DFT results

With rigid-ion Morse (force field), we obtain for Li2Sn2O5 (Ccc2) (+0.5% uniaxial strain along [010]) an elastic strain energy of 0.054 meV per atom and a uniaxial normal stress (compression negative) of 0.227 GPa.